Simulation summary

Crystal; Case; Theory; Remark; Initial-state contribution to the Zn 1s binding energy shift from the average over Zn atoms in the defect-free film [eV]; Change in the atom's initial-state Zn 1s binding energy on introducing the defect [eV]
low-density amorphous InGaZnO4 (5.53 g/cm³); "Zn atom (bonded to 4 O; 3.85 Å from the defect) at interstitial H (charge +1; as a hydroxyl; nearest metals In at 2.6 Å, Ga at 2.6 Å, In at 3.0 Å, Ga at 3.0 Å and Zn at 3.5 Å)"; DFT (r2SCAN); "not checked against measurements; a learned potential made the glass; includes a lasting rearrangement of the glass; without the cell's charged background, about 0.2 eV higher per unit of positive charge; with the core hole its sign may differ"; -0.10; -0.06